| compound | symmetry | method | ΔEf [eV per atom] |
|---|---|---|---|
| Ta5Zn | P-62m | r2SCAN | 0.23 |